Task: estimate the PET-OMat-S (machine-learned potential) result for Y2Ir6AlB3 [P-6m2].
Answer: volume 14.6 Å³/atom

Q: What does DFT-PBEsol give for the (11-20) surface of NaPdO6I [P312] (10.3 Å film)?
A: The electron affinity is 6.27 eV.

Q: What does DFT-r2SCAN give for a (10-10) slab of IrCu3 [P6_3/mmc] (13.4 Å film)?
A: The surface energy is 2.08 J/m2.

Q: What does r2SCAN+rVV10 give for TaSn3Te4S2Se2 [Pm]?
A: The reflectance at 589 nm is 35.62 %, the refractive index at 589 nm is 3.252, the extinction coefficient at 589 nm is 1.457, the refractive index at 193 nm is 1.460 and the extinction coefficient at 193 nm is 2.307.

Task: estimate the DFT-PBEsol result for a (110) slab of Ta5W4Pt [P4/mmm] (9.1 Å film).
Answer: work function 4.80 eV

Task: estimate the DFT-r2SCAN result for Co3NiGe8 [C2].
Answer: mean distance from Co to its 9 nearest neighbours 2.462 Å

Q: What does r2SCAN+D3(BJ) give for a (001) film of MgZnO2 (about 12 Å thick ({110} on the underlying cubic axes), with Cd for the outermost Zn)?
A: The electron affinity is 3.65 eV.

Q: What does DFT-HSE06 give for La4AgAl [P4/mmm] (remark: doubtful: it includes the strain energy of another functional's geometry)?
A: The formation energy is -0.20 eV/atom.

Q: What does DFT-HSE06 give for neutral antisite S on the Se sublattice (next to 1 Pt and 2 Sn) in a sheet of SnPtS2Se2 (36-atom cell) (remark: doubtful)?
A: The electron affinity is 4.33 eV.

Task: estimate the vdW-DF-cx result for a 2D slab of MoReS3Te [Pmn2_1] (4 layers) (remark: doubtful: the differences between the cells may be largely numerical noise or rounding).
Answer: density of states within about 0.2 eV of the Fermi level 0.627 states/eV per atom

Q: What does DFT-PBEsol give for Y6MnSn2 [P-62m]?
A: The bulk modulus is 57 GPa.

Task: estimate the DFT-r2SCAN result for Cs4KRb3Cd8Sb4As4 [P1].
Answer: volume 33.4 Å³/atom

Task: estimate the DFT-HSE06 result for Al-site Cd (next to 3 Ag and 9 Al) in AgAl [R-3m] (1 in 16).
Answer: substitution energy 0.55 eV

Task: estimate the HISS result for Fe3CoNi [P4mm].
Answer: theoretical band gap 0.00 eV

Q: What does MACE-MPA-0 (machine-learned potential) give for NiAgAl2 [P4/mmm]?
A: The elastic constant C44 is 43.01 GPa, the Poisson's ratio (Hill average) is 0.348, the longitudinal speed of sound in a polycrystal is 4.944 km/s, the transverse speed of sound in a polycrystal is 2.388 km/s and the elastic Debye temperature is 330.4 K.

Q: What does vdW-DF2 give for AgGaOS [P2_1/c] (remark: doubtful: it includes the strain energy of another functional's geometry)?
A: The formation energy is -0.90 eV/atom.

Q: What does DFT-PBEsol give for a (101) slab of La4YSn3 [I4/mcm] (11.1 Å film)?
A: The density of states within about 0.2 eV of the Fermi level is 1.141 states/eV per atom.

Task: estimate the DFT-PBEsol result for NbMo3As6 [Cm].
Answer: density of states within about 0.4 eV of the Fermi level 0.436 states/eV per atom and energy of mixing from Mo2As3 and Nb2As3 in the C2/m structure -7.802 meV/atom

Q: What does PET-OMAD-S (machine-learned potential) give for a neutral Se-site vacancy (site 2 of 2) in Y8Pt3PSe4 [R-3m] (32-atom cell, from the pure elements)?
A: The formation energy is 4.23 eV.

Q: What does vdW-DF-cx give for Rh-site Ir in NbRhCu4 [F-43m] (1 in 4) (remark: doubtful: it includes the strain energy of another functional's geometry)?
A: The substitution energy is -0.02 eV.

Task: estimate the SevenNet-l3i5 (machine-learned potential) result for a (010) slab of Cs2SiH2F4 [C2/m] (11.8 Å film).
Answer: surface energy 0.27 J/m2

Q: What does HISS give for a (100) slab of FrNaH2 [P4/nmm] (18.0 Å film)?
A: The theoretical smallest direct gap is 3.670 eV.

Q: What does N12 give for Co10Ni3Pt3 [Imm2]?
A: The net magnetic moment is 1.21 μB/atom.

Q: What does DFT-PBEsol give for NiAgCuAl4 [Pm] (remark: doubtful: the k-mesh, or the interpolation on it, may be too coarse)?
A: The lattice constant a is 4.878 Å and the lattice constant b is 2.819 Å.